According to ωB97M-V//r2SCAN+rVV10, the reaction Ti(NH3)* + NH3(g) → Ti(NH3)2* at a top Ti atom (originally bonded to 4 O and 2 F) on fluorinated anatase TiO₂(101) (10.3 F nm⁻²) (surface area of 1.16 nm² per cell) (remark: not checked against measurements; a state may be metastable) has a reaction energy for uptake of the ligand of -0.71 eV.
At the r2SCAN+rVV10 level, the reaction GaCl3* + DME(g) → GaCl3(DME)* (DME = 1,2-dimethoxyethane) at a top Ga atom (originally bonded to 3 O) on pristine β-Ga₂O₃(010) (surface area of 1.37 nm² per cell) (remark: not checked against measurements; a state may be metastable; the surface is metastable, as it has a lower form) shows a reaction energy for uptake of the ligand of -1.12 eV.
At the HSE06-D3(BJ)//r2SCAN+rVV10 level, the reaction Zr(OCH3)* + F* + CH3OH(g) → Zr(OCH3)2* + HF(g) at a top Zr atom (originally bonded to 6 F; already out on the surface, 6.4 Å from its lattice site) on fluorinated m-ZrO₂(-111) with 18.0 F/nm² (1.33 nm² cell of a rebuilt version of the surface) (remark: not checked against measurements; includes a rearrangement of the surface; the surface has many rebuilt forms, and lower ones may exist; the surface is metastable, as it has a lower form) shows a reaction energy for uptake of the ligand of -0.05 eV.
According to HSE06-D3(BJ)//r2SCAN+rVV10, the reaction ZrI3* + F* + HI(g) → ZrI4* + HF(g) at a top Zr atom (originally bonded to 6 F) on (-111) surface of β-ZrF₄ (surface area of 1.80 nm² per cell) (remark: not checked against measurements) has a reaction energy for uptake of the ligand of 0.94 eV.
According to r2SCAN+rVV10, the reaction Ga* + Cl* + C2H6(g) → Ga(C2H5)* + HCl(g) at a top Ga atom (originally bonded to 3 N and 2 Cl) on GaN(0001) with three Cl for every four top Ga atoms (surface area of 1.05 nm² per cell) (remark: not checked against measurements; the polar slab has an unscreened field) has a reaction energy for uptake of the ligand of 1.50 eV.
At the RPBE//r2SCAN+rVV10 level, the reaction Ga(acnac)2* + F* + Hacnac(g) → Ga(acnac)3* + HF(g) (acnac = 4-iminopent-2-en-2-olate) at a top Ga atom (originally bonded to 5 F) on (01-12) GaF₃ at the fivefold site (surface area of 2.01 nm² per cell) (remark: not checked against measurements; a state may be metastable) shows a reaction energy for uptake of the ligand of 0.42 eV.
According to ωB97M-V//r2SCAN+rVV10, the reaction Al* + F* + H2(g) → AlH* + HF(g) at a top Al atom (originally bonded to 6 F) on α-AlF3(01-12) at its sixfold site (1.92 nm² cell) (remark: not checked against measurements) has a reaction energy for uptake of the ligand of 1.85 eV.
At the r2SCAN+rVV10 level, the reaction Cu(Me2amd)* + H(Me2amd)(g) → Cu(Me2amd)2* + H* (on O) (Me2amd = N,N'-dimethylacetamidinate) at a top Cu atom (originally bonded to 3 O) on bare CuO(111) surface (surface area of 1.39 nm² per cell) (remark: not checked against measurements; a state may be metastable; crowded by its periodic images; r2SCAN+rVV10 distorts this crystal's cell) shows a reaction energy for uptake of the ligand of -0.74 eV.
According to ωB97M-V//r2SCAN+rVV10, the reaction Sn* + F* + CH3SH(g) → Sn(SCH3)* + HF(g) at a top Sn atom (originally bonded to 6 F) on (001)-oriented SnF₄ surface (surface area of 1.65 nm² per cell) (remark: not checked against measurements) has a reaction energy for uptake of the ligand of -0.50 eV.
According to rev-vdW-DF2//r2SCAN+rVV10, the reaction La(NMe2)* + Cl* + HNMe2(g) → La(NMe2)2* + HCl(g) at a top La atom (originally bonded to 8 Cl) on (10-10)-oriented LaCl₃ surface (surface area of 1.96 nm² per cell) (remark: not checked against measurements) has a reaction energy for uptake of the ligand of 1.46 eV.
At the HSE06-D3(BJ)//r2SCAN+rVV10 level, the reaction CaH* + F* + SiH4(g) → CaH2* + SiH3F(g) at a top Ca atom (originally bonded to 7 F) on CaF2(111) (1.52 nm² cell) (remark: not checked against measurements) shows a reaction energy for uptake of the ligand of 1.33 eV.
At the ωB97M-V//r2SCAN+rVV10 level, the reaction In(NH2)2* + F* + NH3(g) → In(NH2)3* + HF(g) at a top In atom (originally bonded to 3 O and 3 F) on F-covered bixbyite In₂O₃(111) with 3.4 F atoms per nm² (surface area of 1.78 nm² per cell) (remark: not checked against measurements) shows a reaction energy for uptake of the ligand of 0.86 eV.
At the rev-vdW-DF2//r2SCAN+rVV10 level, the reaction AlCl3(py)* + pyridine(g) → AlCl3(py)2* (py = pyridine) at a top Al atom (originally bonded to 3 O) on pristine amorphous Al₂O₃ surface (surface area of 1.11 nm² per cell) (remark: not checked against measurements; a state may be metastable; crowded by its periodic images; one patch of a glass that a learned potential made) shows a reaction energy for uptake of the ligand of -0.52 eV.
At the RPBE//r2SCAN+rVV10 level, the reaction Fe(OCH3)* + CH3OH(g) → Fe(OCH3)2* + H* (on O) at a top Fe atom (originally bonded to 5 O) on adsorbate-free α-Fe₂O₃(01-12) (surface area of 1.35 nm² per cell) (remark: not checked against measurements) shows a reaction energy for uptake of the ligand of -0.60 eV.
According to RPBE//r2SCAN+rVV10, the reaction Pd(PEt3)* + PEt3(g) → Pd(PEt3)2* at a top Pd atom (originally bonded to 4 Cl) on α-PdCl₂(110) surface (surface area of 1.55 nm² per cell) (remark: not checked against measurements) has a reaction energy for uptake of the ligand of -0.30 eV.
According to rev-vdW-DF2//r2SCAN+rVV10, the reaction CoI* + Cl* + HI(g) → CoI2* + HCl(g) at the added Co atom (originally bonded to 4 Cl) on CoCl₂(10-14) plus one CoCl₂ unit (surface area of 1.49 nm² per cell) (remark: not checked against measurements; its electronic state is in doubt) has a reaction energy for uptake of the ligand of -0.32 eV.